hexagonal diamond (C)
functional: HSEsol
computed min. direct gap: 6.283 eV
lab value: C (diamond): smallest direct gap 7.3 eV (E0' transition)